AlNiP [P63/mmc]
functional: DFT-PBEsol
remark: without LO-TO splitting
highest optical phonon frequency at Γ: 432 cm⁻¹

rhombohedral In4AsBi3 [R3m]
functional: SevenNet-l3i5 (machine-learned potential)
volume: 37.7 A^3/atom

CsCaCO3F [P-6m2]
functional: DFT-PBEsol
Voigt–Reuss–Hill shear modulus: 20.70 GPa
VRH-averaged elastic modulus E: 54.99 GPa
c11: 82.26 GPa
c12: 35.93 GPa
c13: 39.24 GPa

rhombohedral ordered ZnS0.75Te0.25 [R3m], -4.5% uniaxial strain along [0001], other dimensions held
functional: DFT-HSE06
softest optical mode frequency at q = 0 (negative if unstable): 39.27 cm⁻¹